When α-Ga2O3 (R-3c) with Sb on 1.56% of the Ga sites (6.5×10²⁰ cm⁻³) (periodic array of neutral dopants, at the undoped r2SCAN lattice, no spin-orbit coupling) is calculated with r²SCAN (remark: not checked against measurements), the calculated average energy of the Sb s in-gap band measured from the valence-band maximum is 2.53 eV, the calculated lowest energy of the Sb-derived s level in the gap, relative to the valence band maximum is 2.43 eV, the calculated top of the Sb s level in the gap above the valence band edge is 2.55 eV, the percentage occupation of the Sb s level in the gap is 100 % and the Sb-atom weight of the Sb s gap level is 34 %.